r2SCAN run on AgHgF3 [R3c, No. 161] finished: formation enthalpy = -1.40 eV per atom
r2SCAN run on ScMnGe2 [Pbam, No. 55] finished: formation enthalpy = -0.55 eV per atom
r2SCAN run on CoAuSe4 [P2/m, No. 10] finished: formation enthalpy = -0.13 eV per atom
r2SCAN run on YNi2Ga [Pmma, No. 51] finished: formation enthalpy = -0.55 eV per atom